First-principles data

When cyclo[C(C(CH)(CH3))CCHC(CH3)(O)CHCH]* + O* → cyclo[C(C(C)(CH3))CCHC(CH3)(O)CHCH]* + OH* on Ru(10-11) is calculated with harmonic transition-state theory on optB88-vdW//rev-vdW-DF2 (remark: the same calculation in rev-vdW-DF2 missed its lab check on barriers), the log10 of the forward rate constant in s⁻¹ (200 °C, per site at unit coverages) is -4.7, the log10 of the forward rate constant in s⁻¹ (300 °C, per site at unit coverages) is -1.5, the log10 of the forward rate constant in s⁻¹ (400 °C, per site at unit coverages) is 0.7 and the log10 of the backward rate constant in s⁻¹ (300 °C, per site at unit coverages) is 1.8.